Calculated properties

1. Ti2Cr2C3N [R-3m]: SevenNet-l3i5 (machine-learned potential) wavenumber of the lowest-lying optical phonon at the Brillouin zone centre (negative if imaginary) 92.74 cm^-1
2. InGa4P4As [R3m]: PBEsol wavenumber of the lowest-lying optical phonon at the Brillouin zone centre (negative if imaginary) 45.57 cm^-1
3. Sc3O [R-3c]: MACE-MPA-0 (machine-learned potential) wavenumber of the lowest-lying optical phonon at the Brillouin zone centre (negative if imaginary) 134.3 cm^-1
4. Ta2TiSe4 [C2/m, #12]: PBEsol wavenumber of the lowest-lying optical phonon at the Brillouin zone centre (negative if imaginary) 89.00 cm^-1
5. InAgCa2 [Fm-3m, #225]: PBEsol wavenumber of the lowest-lying optical phonon at the Brillouin zone centre (negative if imaginary) 56.38 cm^-1
6. Sn3Nb2 [Cmce, #64]: PET-OMat-S (machine-learned potential) wavenumber of the lowest-lying optical phonon at the Brillouin zone centre (negative if imaginary) 49.68 cm^-1
7. Mo3Zr2Si4 [P21/c, #14]: PBEsol wavenumber of the lowest-lying optical phonon at the Brillouin zone centre (negative if imaginary) 114.6 cm^-1
8. CoPt3Ni2 [Cmmm]: PET-OMat-S (machine-learned potential) wavenumber of the lowest-lying optical phonon at the Brillouin zone centre (negative if imaginary) 76.96 cm^-1
9. LaPSe [Pnma, #62]: PBEsol wavenumber of the lowest-lying optical phonon at the Brillouin zone centre (negative if imaginary) 62.80 cm^-1
10. PtPu2 [Pnma, #62]: PBEsol wavenumber of the lowest-lying optical phonon at the Brillouin zone centre (negative if imaginary) 30.33 cm^-1
11. CdLi2SiS4 [I-4, #82]: PET-OMAD-S+D3(BJ) (machine-learned potential) wavenumber of the lowest-lying optical phonon at the Brillouin zone centre (negative if imaginary) 81.30 cm^-1
12. AlHgSCl [P3m1, #156]: MACE-MPA-0 (machine-learned potential) wavenumber of the lowest-lying optical phonon at the Brillouin zone centre (negative if imaginary) 13.96 cm^-1
13. Cu2NiCo [P-6m2, #187]: MACE-MPA-0 (machine-learned potential) wavenumber of the lowest-lying optical phonon at the Brillouin zone centre (negative if imaginary) 77.81 cm^-1
14. NiCo2Fe2 [I4mm, #107]: PET-OMat-S (machine-learned potential) wavenumber of the lowest-lying optical phonon at the Brillouin zone centre (negative if imaginary) 101.6 cm^-1
15. GaAuAg2F6 [C2/m, #12]: SevenNet-l3i5 (machine-learned potential) wavenumber of the lowest-lying optical phonon at the Brillouin zone centre (negative if imaginary) 36.73 cm^-1
16. Cd3ZnSTe3 [R3m]: Stillinger-Weber (force field) wavenumber of the lowest-lying optical phonon at the Brillouin zone centre (negative if imaginary) 37.90 cm^-1